Computed values

rev-vdW-DF2 gives the splitting of surface-bound N2H4 into 2 surface-bound NH2 fragments on molybdenum(110) with a pre-existing iodine coverage of 6.2 atoms per nm² (1.12 nm² cell) (remark: this method missed its lab check on clean surfaces' barriers; only an estimate, as no saddle converged) an activation energy from the adsorbed reactant of 0.69 eV, a reverse barrier referenced to the products adsorbed separately of 3.17 eV and a change in transition-state energy from the clean surface, with both energies relative to the gas of 1.01 eV.

RPBE//rev-vdW-DF2 predicts that the reaction CoCp(CO)2* → Co(cyclo[CCHCHCHCH])(CO)2* + H* on Co/Si-terminated CoSi(100) precovered with 5.1 CH3 per nm² (1.56 nm² cell) (remark: the reactant is unbound in this method, so this means little) has an activation energy from the adsorbed reactant of 0.42 eV.

rev-vdW-DF2 predicts that the reaction Rh(CH2CHCH2)(CO)2* → Rh(CH2CCH2)(CO)2* + H* on Si-terminated MnP-type RhSi(011) (axes b < a < c) precovered with 7.6 CH3 per nm² (1.58 nm² cell) (remark: this method missed its lab check on clean surfaces' barriers; the layer rearranges into a higher form than its reference, and a lower one may exist; the barrier may be far too high, as the path may not begin at the reactant's lowest pose; the search may have missed a lower arrangement of the layer; the barrier may be too low, as DFT didn't follow the whole path) has an activation energy from the adsorbed reactant of 2.05 eV.

RPBE//rev-vdW-DF2 predicts that the reaction SiH2I2* → SiH2I* + I* on Si-terminated CoSi2(111) precovered with 1.8 PF3 per nm² (1.12 nm² cell) (remark: the reactant is unbound in this method, so this means little) has an activation energy from the adsorbed reactant of 0.64 eV.

r2SCAN+rVV10//rev-vdW-DF2 predicts that the reaction Al(CH3)3* → Al(CH3)2* + CH3* on Al/Ir-terminated IrAl(110) precovered with 9.8 F per nm² (1.02 nm² cell) (remark: the same calculation in rev-vdW-DF2 missed its lab check on clean surfaces' barriers; the surface itself rearranges; the layer rearranges into a higher form than its reference, and a lower one may exist; an adsorbed state may be short-lived; it may split as it lands; the layer has a lower arrangement that the search missed; the search may have missed a lower arrangement of the layer; may include a further rebuilding of the surface; an earlier saddle may be higher) has an activation energy from the adsorbed reactant of 0.20 eV.

r2SCAN+rVV10//rev-vdW-DF2 gives CH3CH2I* → CH3CHI* + H* on Rh(111) precovered with 3.0 CH2CHCH2/nm² (1.01 nm² cell) (remark: the same calculation in rev-vdW-DF2 missed its lab check on clean surfaces' barriers; the barrier may be too high, as the path starts above the reactants' lowest state; the slab's lower magnetic state isn't used) an activation energy from the adsorbed reactant of 0.92 eV.

RPBE//rev-vdW-DF2 gives the reaction SiI2CH3* → SiICH3* + I* on Si-terminated C49-TiSi2(021) (axes a < c < b) (remark: the surface itself rearranges) an activation energy from the adsorbed reactant of 0.54 eV.

RPBE//rev-vdW-DF2 predicts that the elementary step BHOC(CH3)(CHC(CH3)(O))* → BOC(CH3)(CHC(CH3)(O))* + H* over the Ir(100) slab (remark: the saddle is mainly another motion than the bond's breaking) has an activation energy from the adsorbed reactant of 0.07 eV.

rev-vdW-DF2 gives the reaction Ru(acac)2(CO)2* → Ru(CH3C(O)CHC(CH2)O)(acac)(CO)2* + H* on Ru(10-15) precovered with 5.9 Al per nm² (1.69 nm² cell, acac: acetylacetonate) (remark: this method missed its lab check on clean surfaces' barriers) an activation energy from the adsorbed reactant of 0.57 eV and an apparent activation energy relative to the gas-phase reactant of -3.96 eV.

optB88-vdW//rev-vdW-DF2 predicts that the dissociation of TaH3* into TaH2* and H* on N-terminated ε-TaN(10-11) (remark: the same calculation in rev-vdW-DF2 missed its lab check) has an activation energy from the adsorbed reactant of 0.62 eV.

rev-vdW-DF2 gives the reaction Al(Me-amd)(CH3)2* → Al(Me-amd)(CH3)* + CH3* on Al-terminated NiAl(100) (Me-amd: N,N'-dimethylacetamidinate) (remark: this method missed its lab check; close to its periodic image, so may depend on the cell's size) an activation energy from the adsorbed reactant of 0.51 eV and an apparent activation energy relative to the gas-phase reactant of -2.56 eV.

RPBE//rev-vdW-DF2 predicts that CH3(ads) → CH2(ads) + H(ads) on RuAl(110) with mixed Al/Ru termination has an activation energy from the adsorbed reactant of 0.32 eV.

optB88-vdW//rev-vdW-DF2 predicts that dissociation of adsorbed SiCl2F into SiClF* and Cl* on Si-terminated Mo5Si3(110) (remark: the same calculation in rev-vdW-DF2 missed its lab check) has an activation energy from the adsorbed reactant of 0.33 eV.

r2SCAN+rVV10//rev-vdW-DF2 gives dissociation of adsorbed AlI into adsorbed Al and I on Al/Co-terminated CoAl(110) precovered with 6.6 O per nm² (0.91 nm² cell) (remark: the same calculation in rev-vdW-DF2 missed its lab check on clean surfaces' barriers; the energy of spin polarization is rev-vdW-DF2's; the slab's lower magnetic state isn't used) an activation energy from the adsorbed reactant of 0.89 eV and a reverse barrier referenced to the products adsorbed separately of 0.51 eV.

rev-vdW-DF2 gives the reaction Al(N(CH3)3)* → Al* + N(CH3)3* on Al-terminated D023-ZrAl3(110) (remark: this method missed its lab check) an activation energy from the adsorbed reactant of 0.40 eV.

r2SCAN+rVV10//rev-vdW-DF2 gives the reaction Ni(tmeda)Cl2* → Ni(CH3N(CH2)CH2CH2N(CH3)CH3)Cl2* + H* on Ni/Si-terminated NiSi(111) precovered with 2.6 H per nm² (1.54 nm² cell, tmeda: tetramethylethylenediamine) (remark: the same calculation in rev-vdW-DF2 missed its lab check on clean surfaces' barriers; an adsorbed state may be short-lived; only an estimate, as no saddle converged; may be bound too weakly, as this method favours another spin) an activation energy from the adsorbed reactant of 2.62 eV.

rev-vdW-DF2 predicts that the reaction TiF4* → TiF3* + F* on Al-terminated Al3Ti(110) precovered with 7.1 CH3 per nm² (1.4 nm² cell) (remark: this method missed its lab check on clean surfaces' barriers; the surface itself rearranges; the layer rearranges into a lower form than its reference; an adsorbed state may be short-lived; the layer has a lower arrangement that the search missed; counts from the reactant's rearranged layer; the top may be too high, as its layer is in a higher form than the reactant's; the search may have missed a lower arrangement of the layer; the layer is metastable) has an activation energy from the adsorbed reactant of 1.16 eV.

r2SCAN+rVV10//rev-vdW-DF2 gives the reaction cyclo[C(CH3)(NCH3)N(CH3)SiH]* → SiHC(CH3)(NCH3)2* on Ni(111) (remark: the same calculation in rev-vdW-DF2 missed its lab check; only an estimate, as no saddle converged; further bonds break past the saddle) an activation energy from the adsorbed reactant of 1.86 eV.

optB88-vdW//rev-vdW-DF2 gives the reaction CH3C(C)NC(CH2)NC(CH2)CH2* → CH3C(C)NCCH2* + CH2C(CH2)N* on Al/Cu-terminated η2-CuAl(001) (axes b < c < a) (remark: the same calculation in rev-vdW-DF2 missed its lab check) an activation energy from the adsorbed reactant of 1.16 eV.

optB88-vdW//rev-vdW-DF2 gives the MoF5* → MoF4* + F* step on Si-terminated t-MoSi2(112) at a CH3 precoverage of 6.5 nm⁻² (1.24 nm² cell) (remark: the same calculation in rev-vdW-DF2 missed its lab check on clean surfaces' barriers; the surface itself rearranges; the layer rearranges into a higher form than its reference, and a lower one may exist; the layer has a lower arrangement that the search missed; the saddle has no imaginary mode on a rigid slab; may include a further rebuilding of the surface) an activation energy from the adsorbed reactant of 0.28 eV.

r2SCAN+rVV10//rev-vdW-DF2 predicts that the SiH3N(CH3)2* → SiH2N(CH3)2* + H* step on Si-terminated t-WSi2(112) at a N(CH3)2 precoverage of 4.0 nm⁻² (1.24 nm² cell) (remark: the same calculation in rev-vdW-DF2 missed its lab check on clean surfaces' barriers) has an activation energy from the adsorbed reactant of 1.19 eV and an apparent activation energy relative to the gas-phase reactant of 0.78 eV.

optB88-vdW//rev-vdW-DF2 predicts that the dissociation of adsorbed CH2CHCH into adsorbed CH2CHC and H on Pt(111) (remark: the same calculation in rev-vdW-DF2 missed its lab check) has an activation energy from the adsorbed reactant of 0.59 eV.

RPBE//rev-vdW-DF2 gives the reaction Hf(CH3O)(MeCp)2(NH3)* → Hf(CH3O)(MeCp)2* + NH3* on Hf/N-terminated HfN(100) an activation energy from the adsorbed reactant of 0.60 eV.

r2SCAN+rVV10//rev-vdW-DF2 predicts that the reaction SiH3Cl* → SiH3* + Cl* on Si-terminated Mo3Si(110) precovered with 17.0 O per nm² (1.35 nm² cell) (remark: the same calculation in rev-vdW-DF2 missed its lab check on clean surfaces' barriers; the surface itself rearranges; the layer rearranges into a lower form than its reference; it may split as it lands; the layer has a lower arrangement that the search missed; the barrier may be too high, as the path starts above the reactants' lowest state; counts from the reactant's rearranged layer; the top may be too high, as its layer is in a higher form than the reactant's; the search may have missed a lower arrangement of the layer; may include a further rebuilding of the surface) has an activation energy from the adsorbed reactant of 3.02 eV.

r2SCAN+rVV10//rev-vdW-DF2 gives SiH3N(CH3)2* → SiH2N(CH3)2* + H* on Ru/Si-terminated RuSi(110) (CsCl-type) with 14.4 Si per nm² already adsorbed (0.97 nm² cell) (remark: the same calculation in rev-vdW-DF2 missed its lab check on clean surfaces' barriers; the surface itself rearranges) an activation energy from the adsorbed reactant of 0.89 eV and an apparent activation energy relative to the gas-phase reactant of 0.17 eV.

RPBE//rev-vdW-DF2 gives the splitting of adsorbed CH2CHCH2 into adsorbed CH2CCH2 and one hydrogen adatom on Si-terminated NiSi2(111) with silicon predeposited at an areal density of 2.6 atoms/nm² (1.15 nm² cell) (remark: the surface itself rearranges) an activation energy from the adsorbed reactant of 1.44 eV, a reverse barrier referenced to the products adsorbed separately of 1.55 eV and a change in transition-state energy from the clean surface, with both energies relative to the gas of 0.24 eV.

rev-vdW-DF2 predicts that the reaction Co(Me-amd)2* → Co(Me-amd)* + Me-amd* on Co(0001) (Me-amd: N,N'-dimethylacetamidinate) (remark: this method missed its lab check) has an activation energy from the adsorbed reactant of 1.00 eV and an apparent activation energy relative to the gas-phase reactant of -2.46 eV.

r2SCAN+rVV10//rev-vdW-DF2 predicts that SiCl4(ads) → SiCl3(ads) + Cl(ads) on Ti5Si3(0001) with mixed Si/Ti termination (remark: the same calculation in rev-vdW-DF2 missed its lab check; run without spin, with rev-vdW-DF2's change with spin added; the program warned about an electronic state; the barrier may be too low, as DFT didn't follow the whole path) has an activation energy from the adsorbed reactant of 0.03 eV and an apparent activation energy relative to the gas-phase reactant of -2.28 eV.

r2SCAN+rVV10//rev-vdW-DF2 predicts that Al(CH3)2Cl* → Al(CH3)2* + Cl* on Rh-precovered Al/Rh-terminated RhAl(110) (15.8 Rh/nm²) (1.01 nm² cell) (remark: the same calculation in rev-vdW-DF2 missed its lab check on clean surfaces' barriers; an adsorbed state may be short-lived; it may split as it lands) has an activation energy from the adsorbed reactant of 0.25 eV.